the reaction cyclo[CH(CH3)CH2CH2CH2CH2]* → cyclo[C(CH3)CH2CH2CH2CH2]* + H* on Hf/N-terminated HfN(100) by rev-vdW-DF2 → C-H bond length in the transition state (breaking bond) 1.55 Å, magnitude of the imaginary frequency at the transition state in the rigid-slab approximation 1034 cm⁻¹, q_Bader(ads) at the TS -0.30 e, zero-point energy contribution to the forward activation barrier -0.16 eV
the reaction cyclo[C(CHCH3)CH(O)CHCHCH]* + O* → cyclo[C(CHCH2)CH(O)CHCHCH]* + OH* on Rh(100) by rev-vdW-DF2 → C-H bond length in the transition state (breaking bond) 1.34 Å, H-O bond length in the transition state (forming bond) 1.26 Å, magnitude of the imaginary frequency at the transition state in the rigid-slab approximation 1289 cm⁻¹, q_Bader(ads) at the TS -1.17 e, zero-point energy contribution to the forward activation barrier -0.10 eV
the reaction CH2CHCHC* → CHCHCHC* + H* on Si-terminated HfSi(210) (axes b < c < a) by rev-vdW-DF2 → C-H bond length in the transition state (breaking bond) 1.72 Å, magnitude of the imaginary frequency at the transition state in the rigid-slab approximation 1060 cm⁻¹, q_Bader(ads) at the TS -2.28 e, zero-point energy contribution to the forward activation barrier -0.18 eV
cyclo[C(CHO)CHCHCHCH]* → cyclo[C(CO)CHCHCHCH]* + H* on Pt(111) by rev-vdW-DF2 → C-H bond length in the transition state (breaking bond) 1.46 Å, magnitude of the imaginary frequency at the transition state in the rigid-slab approximation 629 cm⁻¹, q_Bader(ads) at the TS 0.07 e, zero-point energy contribution to the forward activation barrier -0.13 eV
loss of one H atom from adsorbed CH3NH to the surface, forming CH2NH* and H*, on Al-terminated Ni2Al3(10-11) by rev-vdW-DF2 (remark: the barrier may be too low, as DFT didn't follow the whole path) → C-H bond length in the transition state (breaking bond) 2.12 Å, magnitude of the imaginary frequency at the transition state in the rigid-slab approximation 95 cm⁻¹, q_Bader(ads) at the TS -0.93 e, zero-point energy contribution to the forward activation barrier -0.16 eV
reaction Mo((CH3)3CN)2(N(CH3)2)2* → Mo(CH3C(CH2)(CH3)N)((CH3)3CN)(N(CH3)2)2* + H* on Si-terminated tetragonal MoSi2(112) precovered with 2.4 N(CH3)2 per nm², lateral cell area: 1.65 nm² by rev-vdW-DF2 (remark: the layer rearranges into a higher form than its reference, and a lower one may exist) → C-H bond length in the transition state (breaking bond) 1.49 Å, magnitude of the imaginary frequency at the transition state in the rigid-slab approximation 1295 cm⁻¹, q_Bader(ads) at the TS -1.46 e, zero-point energy contribution to the forward activation barrier -0.20 eV
Ru(acac)2(CO)2* ⟶ Ru(CH3C(O)CHC(CH2)O)(acac)(CO)2* + H* over Ru(0001) at a precoverage of 15.7 Zn nm⁻², 1.59 nm² cell, acac: acetylacetonate by rev-vdW-DF2 → C-H bond length in the transition state (breaking bond) 1.68 Å, magnitude of the imaginary frequency at the transition state in the rigid-slab approximation 1074 cm⁻¹, q_Bader(ads) at the TS -0.66 e, zero-point energy contribution to the forward activation barrier -0.23 eV
the reaction HCOOH* → COOH* + H* on Mo(321) precovered with 1.2 PhEt per nm², 1.67 nm² cell, PhEt: ethylbenzene by rev-vdW-DF2 → C-H bond length in the transition state (breaking bond) 1.40 Å, magnitude of the imaginary frequency at the transition state in the rigid-slab approximation 453 cm⁻¹, q_Bader(ads) at the TS -0.96 e, zero-point energy contribution to the forward activation barrier -0.13 eV
the reaction IrCp(CO)2* → Ir(cyclo[CCHCHCHCH])(CO)2* + H* on Ir(111) precovered with 5.0 O per nm², 1.61 nm² cell by rev-vdW-DF2 → C-H bond length in the transition state (breaking bond) 1.47 Å, magnitude of the imaginary frequency at the transition state in the rigid-slab approximation 683 cm⁻¹, q_Bader(ads) at the TS 0.00 e, zero-point energy contribution to the forward activation barrier -0.13 eV
the reaction CH4* → CH3* + H* on Al/Co-terminated CoAl(110) precovered with 7.7 CH3 per nm², 0.91 nm² cell by rev-vdW-DF2 (remark: the barrier may be too high, as the path starts above the reactants' lowest state; the program warned about an electronic state) → C-H bond length in the transition state (breaking bond) 1.49 Å, magnitude of the imaginary frequency at the transition state in the rigid-slab approximation 970 cm⁻¹, q_Bader(ads) at the TS -0.27 e, zero-point energy contribution to the forward activation barrier -0.09 eV
reaction Ru(C6H6)(chd)* → Ru(cyclo[CH2CHCHCHCHCH])(C6H6)* + H* on Al/Ru-terminated RuAl(110), chd: 1,3-cyclohexadiene by rev-vdW-DF2 (remark: the barrier may be too low, as DFT didn't follow the whole path) → C-H bond length in the transition state (breaking bond) 1.65 Å, magnitude of the imaginary frequency at the transition state in the rigid-slab approximation 701 cm⁻¹, q_Bader(ads) at the TS 0.04 e, zero-point energy contribution to the forward activation barrier -0.16 eV
adsorbed N(CH3)3 → adsorbed CH3N(CH2)CH3 + adsorbed H on η2-CuAl(001) with Al/Cu termination, lattice axes labelled so that b < c < a by rev-vdW-DF2 → C-H bond length in the transition state (breaking bond) 1.58 Å, magnitude of the imaginary frequency at the transition state in the rigid-slab approximation 1292 cm⁻¹, q_Bader(ads) at the TS -0.66 e, zero-point energy contribution to the forward activation barrier -0.20 eV
CH3CH2CH2CH2* → CH3CH2CH2CH* + H* elementary reaction on Si-terminated ZrSi2 ((021) facet, axes c < a < b) by rev-vdW-DF2 → C-H bond length in the transition state (breaking bond) 1.81 Å, magnitude of the imaginary frequency at the transition state in the rigid-slab approximation 856 cm⁻¹, q_Bader(ads) at the TS -1.17 e, zero-point energy contribution to the forward activation barrier -0.16 eV
the reaction CHNH* → CNH* + H* on Al/Cu-terminated θ-CuAl2(101) by rev-vdW-DF2 → C-H bond length in the transition state (breaking bond) 1.59 Å, magnitude of the imaginary frequency at the transition state in the rigid-slab approximation 1025 cm⁻¹, q_Bader(ads) at the TS -1.52 e, zero-point energy contribution to the forward activation barrier -0.18 eV
reaction Co(acac)2* → Co(CH3C(O)CHC(CH2)O)(acac)* + H* on Co/Si-terminated CoSi(100) precovered with 20.5 Co per nm², 1.56 nm² cell, acac: acetylacetonate by rev-vdW-DF2 → C-H bond length in the transition state (breaking bond) 1.48 Å, magnitude of the imaginary frequency at the transition state in the rigid-slab approximation 822 cm⁻¹, q_Bader(ads) at the TS -1.48 e, zero-point energy contribution to the forward activation barrier -0.16 eV
the reaction Ni(CH2CHCH2)(Cp)* → Ni(cyclo[CCHCHCHCH])(CH2CHCH2)* + H* on Si-terminated NiSi2(111) precovered with 5.2 CH2CHCH2 per nm², 1.15 nm² cell by rev-vdW-DF2 (remark: the layer has a lower arrangement that the search missed; the saddle has no imaginary mode on a rigid slab; the surface itself rearranges; counts from the reactant's rearranged layer; the search may have missed a lower arrangement of the layer; a lower path may have been missed) → C-H bond length in the transition state (breaking bond) 2.23 Å, q_Bader(ads) at the TS -0.69 e, zero-point energy contribution to the forward activation barrier -0.16 eV
the reaction Ni(acac)2* → Ni(CH3C(O)CHC(CH2)O)(acac)* + H* on Ni/Si-terminated NiSi(111) precovered with 3.9 CH3 per nm², 1.54 nm² cell, acac: acetylacetonate by rev-vdW-DF2 → C-H bond length in the transition state (breaking bond) 1.77 Å, magnitude of the imaginary frequency at the transition state in the rigid-slab approximation 617 cm⁻¹, q_Bader(ads) at the TS -1.90 e, zero-point energy contribution to the forward activation barrier -0.19 eV
reaction Zr(Cp)* → Zr(cyclo[CCHCHCHCH])* + H* on Al-terminated D023-ZrAl3(110) by rev-vdW-DF2 → C-H bond length in the transition state (breaking bond) 1.61 Å, magnitude of the imaginary frequency at the transition state in the rigid-slab approximation 1204 cm⁻¹, q_Bader(ads) at the TS -0.42 e, zero-point energy contribution to the forward activation barrier -0.20 eV
CH2CCC* dissociation into CHCCC* + H* on ScSi(010) (Sc/Si termination, c < a < b setting) by rev-vdW-DF2 → C-H bond length in the transition state (breaking bond) 1.77 Å, magnitude of the imaginary frequency at the transition state in the rigid-slab approximation 918 cm⁻¹, q_Bader(ads) at the TS -2.72 e, zero-point energy contribution to the forward activation barrier -0.19 eV
reaction Ni(dmap)2* → Ni(CH3N(CH3)CH2C(CH3)O)(dmap)* + H* on Al/Ni-terminated NiAl(110) precovered with 1.2 dmap per nm², 1.64 nm² cell, dmap: 1-dimethylamino-2-propoxide by rev-vdW-DF2 (remark: the layer has a lower arrangement that the search missed; the search may have missed a lower arrangement of the layer) → C-H bond length in the transition state (breaking bond) 2.44 Å, magnitude of the imaginary frequency at the transition state in the rigid-slab approximation 206 cm⁻¹, q_Bader(ads) at the TS -1.31 e, zero-point energy contribution to the forward activation barrier -0.23 eV